{"formula": "Bi solute at the Σ7(321)[-111] STGB of fcc Cu", "case": "Cu substitutional site, 0.7 Å off the boundary plane, 1 solute/0.96 nm²", "xc": "r²SCAN", "remark": "this method missed its lab check", "E_seg vs. substitutional solute in bulk Cu (E_seg < 0: segregation favored) [eV]": -0.69}